First-principles data

* ScAlN2 in P-3m1: DFT-LDA average volume per atom 10 Å3/atom
* Pb2ScKO6 in Amm2, at 8 GPa: PW91 average volume per atom 15 Å3/atom
* Ta2SiGe in Pmmm, at 6 GPa: MACE-MPA-0 (machine-learned potential) average volume per atom 16 Å3/atom
* GaLuO3 in Cm: DFT (PBEsol) average volume per atom 16 Å3/atom